First-principles data

Formula  Symmetry  System  Method  Mean distance from O to 2 Si neighbours (for the defect's O) [Å]
4H-silicon carbide  P63mc, No. 186  Ga_Si-O_C pair, 4H host, C1-symmetric defect of net charge 0  HSE06 at r2SCAN's lattice  1.768